HISS predicts that an O vacancy with added N near the interface of amorphous SiO₂ on β-Ga₂O₃(-201) (1.0 Å inside β-phase Ga₂O₃ from interface #1) (remark: one site in one model; a metastable level in HSE06; includes a wider rearrangement of the stack; the same calculation in HSE06 missed its lab check) has a (+2/+1) charge transition level above the VBM of β-Ga₂O₃ of 2.39 eV and a (+1/0) charge transition level above the VBM of β-Ga₂O₃ of 2.09 eV.
TASK predicts that an O vacancy with 2 N in place of 2 O beside it near the interface of amorphous Al2O3 on β-Ga2O3(-201) (1.1 Å into the a-Al₂O₃ from interface 1) (remark: one site in one model; one charge is only metastable; the glass itself may hold the carrier; involves a charge at which two N have bonded as N2 or its anion; the defect moves or rebonds away from this site; includes a wider rearrangement of the stack; the same calculation in HSE06 missed its lab check) has a (+4/+3) charge transition level above the VBM of β-Ga₂O₃ of 0.00 eV and a (+4/+2) charge transition level above the VBM of β-Ga₂O₃ of -0.32 eV.